Computed values

compound & system & theory & remark & defect level (+1/-1) above E_V of a-In2O3 [eV] \\
\hline
H_i point defect near the interface of a-HfO2 on a-In2O3 & 4.9 Å inside a-In2O3 from interface 1, coordinated by 1 O (q = +1) or 1 In (q = -1) & TASK & one site in one model; one charge is only metastable; the same calculation in HSE06 missed its lab check & 3.22 \\